a test of r2SCAN's magnetic order (no splitting calculated) run on La₂MnCrO₆ (P1̄, #2) finished: mean altermagnetic splitting in HSE06 = 0.000 eV
a test of r2SCAN+U's magnetic order (no splitting calculated) run on FeTiF₇ (Imma, #74) finished: mean altermagnetic splitting in HSE06 = 0.000 eV
a test of r2SCAN+U+rVV10's magnetic order (no splitting calculated) run on Rb2WI2Br4 (I4/mmm) finished: mean altermagnetic splitting in HSE06 = 0.000 eV
a test of r2SCAN+U+rVV10's magnetic order (no splitting calculated) run on spinel CaFe₂O₄ finished: mean altermagnetic splitting in HSE06 = 0.000 eV
a test of r2SCAN's magnetic order (no splitting calculated) run on NbMnH₇ (C2/c, #15) finished: mean altermagnetic splitting in HSE06 = 0.000 eV
a study of an altermagnet's splitting in HSE06 (with r2SCAN+U's k-mesh correction) run on Co2SiO4 (Pnma) (remark: from a coarse k-mesh) finished: mean altermagnetic splitting in HSE06 = 0.008 eV
a study of an altermagnet's splitting in HSE06 (with r2SCAN's k-mesh correction) run on Na₂MnH₂O (Cc, #9) (remark: from a coarse k-mesh) finished: mean altermagnetic splitting in HSE06 = 0.108 eV
a study of an altermagnet's splitting in HSE06 (with r2SCAN+U's k-mesh correction) run on Cr₂GeO₅ (C2/c, #15) finished: mean altermagnetic splitting in HSE06 = 0.066 eV
a study of an altermagnet's splitting in HSE06 (with r2SCAN's k-mesh correction) run on NaMnO₂ (I4₁/amd, #141) (remark: from a coarse k-mesh) finished: mean altermagnetic splitting in HSE06 = 0.083 eV
a study of an altermagnet's splitting in HSE06 (with r2SCAN+U's k-mesh correction) run on Bi₂NiFeO₆ (Pc, #7) (remark: from a coarse k-mesh) finished: mean altermagnetic splitting in HSE06 = 0.030 eV
HSE run on Li3AgMn2S4 (I-4) (remark: from a coarse k-mesh) finished: mean altermagnetic splitting in HSE06 = 0.072 eV
a test of r2SCAN's magnetic order (no splitting calculated) run on CaFeSiN3 (Cc) finished: mean altermagnetic splitting in HSE06 = 0.000 eV